First-principles data

GeSi<sub>5</sub> in P2/c, no. 13, biaxial ε<sub>∥</sub> = +1%, (001) plane by HSE06 => computed bandgap energy 0.92 eV
Cd2Ti2SnO8 in C2/m by LC-ωPBE => computed lowest direct band-gap energy E<sub>dir</sub> 10.07 eV
PbSi<sub>2</sub>Ge<sub>3</sub> in C222, no. 21 by r2SCAN => calculated density 5.502 g cm⁻³, ⟨d<sub>NN</sub>⟩ 2.465 Å, unit cell dimension a 5.769 Å, b-axis length 17.33 Å, unit cell dimension c 5.812 Å
VSnSe2Te2 in P2/m by rVV10 (remark: not the ground state) => N(E) within ~0.2 eV of E<sub>F</sub> 0.754 states/eV per atom, spin polarization P close to the Fermi level 33.90 %, VRH shear modulus G 11.59 GPa, aggregate Young's modulus Y (VRH) 31.38 GPa, largest local magnetic moment (spin contribution) 1.080 Bohr magnetons, polycrystalline Poisson's ratio ν (Hill average) 0.354
Li<sub>3</sub>CrH<sub>6</sub> in C2/m, no. 12 by GAM => CBM effective mass 1.11 m_e
BaRh<sub>2</sub>S<sub>6</sub> in P-31m, no. 162 by BLYP => N(E) within ~0.2 eV of E<sub>F</sub> 0.497 states/eV per atom
americium(II) iodide (AmI<sub>2</sub>) in P2<sub>1</sub>/c, no. 14 by PBEsol => formation energy -1.56 eV/atom
HfTi<sub>2</sub>PdNi<sub>3</sub>P<sub>4</sub> in Pm, no. 6 by HSE06 => volume 14.1 Å³ per atom
ordered In<sub>0.25</sub>Al<sub>0.75</sub>As<sub>0.5</sub>Sb<sub>0.5</sub> in P3m1, no. 156 by HSE06 => computed bandgap energy 0.39 eV
Mn<sub>4</sub>FeRu<sub>3</sub>Ni<sub>4</sub>Ga<sub>4</sub> in P-43m, no. 215 by PBEsol => computed bandgap energy 0.00 eV
ordered Ba<sub>0.25</sub>Ca<sub>0.75</sub>O in Cmmm, no. 65 by LDA (remark: doubtful: it includes the strain energy of another functional's geometry) => formation energy -3.06 eV/atom
MoAgCl<sub>6</sub> in R-3, no. 148 by AM05 => N(E) within ~0.2 eV of E<sub>F</sub> 0.609 states/eV per atom, spin polarization P close to the Fermi level 95.39 %, largest local magnetic moment (spin contribution) 0.847 Bohr magnetons
VAg8 in I4/mmm by r2SCAN => calculated density 9.755 g cm⁻³, ⟨d<sub>NN</sub>⟩ 2.888 Å, unit cell dimension a 8.698 Å, unit cell dimension c 4.112 Å, mean distance between the silver site and the 12 closest atoms 2.903 Å
SrCu<sub>2</sub>O<sub>3</sub> in Cmmm, no. 65, -1.5% uniaxial strain parallel to [001] by HSE06 => N(E) within ~0.2 eV of E<sub>F</sub> 0.192 states/eV per atom
Co2CuAl3 in P4/mmm, +1.5% biaxial strain in the (100) plane by PBEsol => N(E) within ~0.2 eV of E<sub>F</sub> 0.425 states/eV per atom, E<sub>strained</sub> − E<sub>unstrained</sub> 4.483 meV/atom, mean in-plane stress (negative in compression) 3.936 GPa
TiWAl10 in P312 by HSE06 (remark: without LO-TO splitting) => highest phonon wavenumber at q = 0 (without LO–TO splitting) 391 1/cm
Mn2FeNi3 in P4/mmm by mBEEF => computed bandgap energy 0.00 eV
Kr in Im-3m by HSE06+BSE => electron–hole binding energy of the lowest direct excitonic state 2.053 eV, lowest dipole-allowed exciton energy 6.589 eV, index of refraction at 589 nm (excitons included) 1.477; vs experiment: Kr (solid, Fm-3m): exciton binding energy 1.5 eV (Frenkel exciton ground state), refractive index 1.346 (at 546.1 nm, solid at the triple point)
Nb<sub>4</sub>C<sub>3</sub>P in R-3m, no. 166 by TM => N(E) within ~0.2 eV of E<sub>F</sub> 0.423 states/eV per atom
PtAu<sub>5</sub> in P-62m, no. 189, -3% uniaxial strain parallel to [1-100] by EAM (force field) => volume 17.3 Å³ per atom
chlorotrifluorosilane (SiClF<sub>3</sub>) in Cmc2<sub>1</sub>, no. 36, under 4 GPa by MACE-MPA-0+D3(BJ) (machine-learned potential) => volume 15.2 Å³ per atom
V<sub>3</sub>Pd<sub>2</sub>Pt in P4/mmm, no. 123, +2.4% uniaxial strain parallel to [110] by mBEEF => volume 13.7 Å³ per atom
Ga4P3Bi in I-42m by GFN1-xTB (tight binding) => K<sub>0</sub> 57 GPa
CrRu<sub>2</sub>ZnCd in Pmmn, no. 59 by PBEsol => volume 14.4 Å³ per atom